cubic Y3AlF12 (Im-3m) was studied in r²SCAN (remark: doubtful: the cell and its end members may not have kept one structure), where its ΔH_mix relative to YF3 (Pm-3m) and AlF3 (Pm-3m) equals 65.75 meV per atom.

tetragonal YAlF6 (P4/mmm) was studied in GGA-PBE (remark: doubtful: it includes the strain energy of another functional's geometry), where its ΔH_mix relative to YF3 (Pm-3m) and AlF3 (Pm-3m) equals 56.15 meV per atom.